Simulation summary

According to PET-MAD-S 1.6 (machine-learned potential), AgScSiSe4 (space group I-4, No. 82) has a bulk modulus of 31 GPa.